r2SCAN+rVV10 with HSE06 band edges gives a trigonal Ag2F(10-10) contact on cation-ordered rock-salt Li3NbO4(100) (remark: this method failed a lab check: a barrier's change between two metals on one substrate) an electron barrier of 2.70 eV and a hole barrier of 2.78 eV.